| formula | system | method | remark | result |
|---|---|---|---|---|
| amorphous InGaZnO4 | O atom (neighbours Ga at 1.93 Å (which has 4 O), Zn at 1.96 Å (3 O), In at 2.13 Å (5 O), In at 2.48 Å (5 O); 2.03 Å from the defect) at an O vacancy (charge +2; the missing O was bonded to 2 In and 1 Zn; nearest metals In at 1.9 Å, In at 2.3 Å, Zn at 2.4 Å, Ga at 3.4 Å and Ga at 3.5 Å), 1 eV broadening, energy scale calibrated to ZnO's measured peak | r²SCAN with a full core hole | such values missed their lab check; a learned potential made the glass; includes a lasting rearrangement of the glass | onset of the O K-edge absorption (where the cross-section reaches 0.25 Mb) 532.10 eV; centroid of the O K-edge absorption (over 528 to 548 eV) 538.25 eV; peak energy of the O K-edge absorption (1st of 2 peaks) 534.0 eV; peak energy of the O K-edge absorption (2nd of 2 peaks) 537.8 eV |
| the reaction CHOH* → COH* + H* on Si-terminated hexagonal MoSi2(10-11) | - | harmonic transition-state theory on rev-vdW-DF2 | this method missed its lab check on barriers; the barrier may be too low, as DFT didn't follow the whole path | log10 of the forward rate constant in s⁻¹ (200 °C) 6.4; log10 of the forward rate constant in s⁻¹ (300 °C) 7.6; log10 of the forward rate constant in s⁻¹ (400 °C) 8.4; log10 of the backward rate constant in s⁻¹ (300 °C, per site at unit coverages) 7.7 |
| perovskite SrTiO<sub>3</sub> with 1 Mg and 1 W both substituting for Ti per 4 formula units | minimum-energy configuration among those sampled, fully optimized, P-1 symmetry, a ≤ b ≤ c in pseudocubic notation | PBEsol on r²SCAN+rVV10 geometries | not checked against measurements; its symmetry isn't settled | mean Born effective charge of O along a -2.80 e; mean Born effective charge of O along b -2.80 e; mean Born effective charge of O along c -2.83 e |
| a single Co adatom on Ru(0001) with Sn in a quarter of its top layer | - | GGA-PBEsol | the added element's arrangement is assumed | distance to the nearest Ru atom (at the easiest hop's saddle) 2.18 Å; height above the clean surface's outermost atom (at the easiest hop's saddle) 1.37 Å; Bader charge (at the easiest hop's saddle) 0.07 e; magnitude of its Hirshfeld spin moment (at the easiest hop's saddle) 1.59 μB |
| unimolecular gas-phase decomposition of GeCl<sub>3</sub>(OH) to GeCl<sub>3</sub> + OH | - | ωB97M-V//ωB97X-D3(BJ) | not checked against measurements | bond dissociation energy at 0 K 4.11 eV |
| gas-phase reaction InPhCl2 → InCl2 + Ph | - | CCSD(T)//PBE0-D3(BJ) | not checked against measurements | bond dissociation enthalpy at 298 K 305.7 kJ/mol |
| H-covered Si(001)-2×1 | band of the Ge-B stretch of BH2 bonded to two Ge (mixed with the skeletal bend at Ge bonded to B, Ge and two Si; the lower in wavenumber of 2 such; one mode per cell) at the reacting site after the step BH3(g) + H* → BH2* + H2(g) (at a surface Ge atom next to Ge), 2.4 nm² cell | r²SCAN+rVV10 | not checked against measurements; this method's intensities are noisy on Si and Ge, and weak ones by twofold or more; the product may have lower forms | infrared intensity (per cell, field normal to the surface) 0.0 km/mol |
| amorphous SiO<sub>2</sub> with 4.1 OH/nm² | reaction O-H* + Ru(tmm)(CO)3 → O-Ru(CO)3(tmm·H)* (Ru(tmm)(CO)3 = tricarbonyl(trimethylenemethane)ruthenium) at a full inhibitor layer of trimethoxy(propyl)silane (bound by Si(nPr)(OMe)3 + H* → SiC5H13O2* + CH4O; 2.8 per nm²), less one molecule per cell,, 1.45 nm² surface unit cell, gas-phase pressure of 10 Pa | transition-state theory on optB88-vdW//r²SCAN+rVV10 | not checked against measurements; an unconfirmed saddle; one patch of a glass that a learned potential made; the product can fall back, so it assumes a further step that takes 1 s; the slab has a lower form; with estimated vibrations | log10 of the net rate per site in s⁻¹, ignoring competing reactions (150 °C) -8.3; log10 of the net rate per site in s⁻¹, ignoring competing reactions (250 °C) -9.5; log10 of the net rate per site in s⁻¹, ignoring competing reactions (350 °C) -10.2 |
| amorphous gallium-zinc oxide (1:2 Ga:Zn) | O atom (bonded to 1 Ga and 3 Zn; 3.58 Å from the defect) at interstitial H (charge -1; as a hydroxyl; nearest metals Zn at 2.5 Å, Zn at 2.7 Å, Zn at 2.8 Å, Ga at 2.9 Å and Ga at 3.0 Å) | LAK on r²SCAN geometries | such values missed their lab check; a learned potential made the glass; it may ionize in a larger cell; metals trap two of the electrons, and in HSE06 such forms are almost never as stable as charge +1 | quadrupole coupling C_Q of ¹⁷O -1.71 MHz |
| Pt (111), bare | dicarbonyl(methylcyclopentadienyl)(nitrosyl)molybdenum adsorbed, in-plane cell area 1.07 nm² | transition-state theory on rev-vdW-DF2//r²SCAN+rVV10 | this method missed its lab check on desorption; its electronic state is in doubt | Arrhenius activation energy of molecular desorption (250 °C) 2.64 eV; log10 of the rate constant of molecular desorption in s⁻¹ (150 °C) -12.2; log10 of the rate constant of molecular desorption in s⁻¹ (250 °C) -6.2; log10 of the rate constant of molecular desorption in s⁻¹ (350 °C) -2.2; log10 of the rate constant of molecular desorption in s⁻¹ (450 °C) 0.8 |
| polar Pca2_1 Hf<sub>0.5</sub>Zr<sub>0.5</sub>O<sub>2</sub>(001) slab between the (110) faces of two vanadium electrodes shorted together | 8 cation layers thick, ordered alloy, bcc V strained to match the film, abrupt interfaces, single domain, polarization referenced to cubic fluorite | r²SCAN+rVV10 | not checked against measurements | out-of-plane zero-field polarization of the structure in the film's middle (counted from cubic fluorite) 50.5 μC/cm²; electric displacement field in the film's middle 49.1 μC/cm²; out-of-plane strain in the film's middle (relative to the bulk at the same in-plane lattice) 0.1 %; mean out-of-plane polar cation-anion offset in the bulk 0.29 Å |
| Cl-decorated Σ9 (221)[1-10] symmetric tilt grain boundary in fcc Cu | substitutional solute on the Cu site, 1.3 atoms nm⁻² | LAK + Landauer transport | the same calculation in r2SCAN missed its lab check on pure metals' clean boundaries; may not be converged | specific resistance added to the clean boundary's 0.2 fΩ m²; specific resistance 0.453 fΩ m²; mean electron reflection probability 34.0 %; Landauer conductance per area 0.7509 ×10¹⁵ S/m² |